DFT-PBEsol gives monoclinic HgAg₂GeSSe₃ (space group Cm, no. 8) an incompressibility of 52 GPa.
DFT-PBEsol gives MnAl5 (space group P6322) an incompressibility of 121 GPa.
DFT-PBEsol gives orthorhombic InCoIrHf (space group Imm2, no. 44) an incompressibility of 193 GPa.
DFT-PBEsol predicts that La3YPtCu3 (space group Pmm2) has an incompressibility of 61 GPa.
MACE-MPA-0 (machine-learned potential) gives Ba4Pt4In2SnPbGe8 (space group I4mm) an incompressibility of 63 GPa.
DFT-PBEsol predicts that rhombohedral NiIr₃B₃ (space group R3̄, no. 148) has an incompressibility of 269 GPa.
DFT-PBEsol predicts that monoclinic In₂Ag₆Au₃ (space group C2/m, no. 12) has an incompressibility of 122 GPa.
DFT-PBEsol gives rhombohedral Ni₂TiHf (space group R3̄m, no. 166) an incompressibility of 149 GPa.
DFT-PBEsol gives tetragonal Sn₄SbAs₂ (space group I4̄2m, no. 121) an incompressibility of 40 GPa.
DFT-r2SCAN gives Na2CdGeO4 (space group I-4) an incompressibility of 71 GPa.
DFT-PBEsol predicts that rhombohedral Al₃Cu₃Ni (space group R3m, no. 160) has an incompressibility of 136 GPa.
MACE-MPA-0 (machine-learned potential) predicts that RhCo3Pt (space group R3m) has an incompressibility of 212 GPa.
PET-OMat-S (machine-learned potential) gives monoclinic NiPt₂Fe₃ (space group C2/m, no. 12) an incompressibility of 180 GPa.
PET-OMat-S (machine-learned potential) gives orthorhombic CoNbTi₂ (space group Cmmm, no. 65) an incompressibility of 147 GPa.
MACE-MPA-0 (machine-learned potential) predicts that tetragonal PbCaS₂ (space group P4/mmm, no. 123) has an incompressibility of 55 GPa.
GFN1-xTB (tight binding) predicts that triclinic SnGe₄CSi₂ (space group P1, no. 1) has an incompressibility of 87 GPa.
PET-MAD-S 1.6 (machine-learned potential) predicts that tetragonal Sn₂Ir₂Ba (space group P4/nmm, no. 129) has an incompressibility of 93 GPa.
DFT-PBEsol predicts that orthorhombic RbCsBr₂F₂ (space group Cmcm, no. 63) has an incompressibility of 20 GPa.
SevenNet-l3i5 (machine-learned potential) predicts that monoclinic Ga₂ZnMg₃Y₆ (space group Cm, no. 8) has an incompressibility of 52 GPa.
MACE-MPA-0 (machine-learned potential) predicts that tetragonal RuCs₂Cl₄Br₂ (space group I4/mmm, no. 139) has an incompressibility of 8 GPa.
DFT-HSE06 predicts that Mo2Mn2VCo (space group C2/m) has an incompressibility of 290 GPa.
PET-MAD-S 1.6 (machine-learned potential) predicts that BaPt4In6 (space group I-42m) has an incompressibility of 93 GPa.
DFT-PBEsol predicts that Co2AuCuSn4 (space group P-3m1) has an incompressibility of 118 GPa.
PET-OMat-S (machine-learned potential) predicts that monoclinic Ga₂Pd₆Sc (space group C2/m, no. 12) has an incompressibility of 136 GPa.
DFT-PBEsol gives Ba2Pd6CuP (space group R-3m) an incompressibility of 100 GPa.
DFT-HSE06 gives triclinic InNaP (space group P1̄, no. 2) an incompressibility of 35 GPa.
DFT-PBEsol predicts that tetragonal NiCu₃Ti₁₂ (space group I4/mmm, no. 139) has an incompressibility of 133 GPa.
DFT-PBEsol predicts that trigonal NiLaO₆I (space group P312, no. 149) has an incompressibility of 134 GPa.
DFT-PBEsol predicts that monoclinic GaCd₂AgTe₄ (space group Pm, no. 6) has an incompressibility of 43 GPa.
DFT-PBEsol predicts that Gd2Ni8SiGe (space group Immm) has an incompressibility of 165 GPa.
EAM (force field) predicts that orthorhombic AuPtCu₇ (space group Imm2, no. 44) has an incompressibility of 101 GPa.
MACE-MPA-0 (machine-learned potential) gives tetragonal Ru₃NbGe₂ (space group P4/mmm, no. 123) an incompressibility of 247 GPa.